DFT results

crystal, case, method, remark, segregation energy from a substitutional site in bulk RhAl (negative if bound) (most stable site) [eV]
Al-substituting Sn at the [001] symmetric tilt Σ5 (310) grain boundary in CsCl-type RhAl, A = 0.84 nm² per solute, RPBE, not checked against measurements, -1.45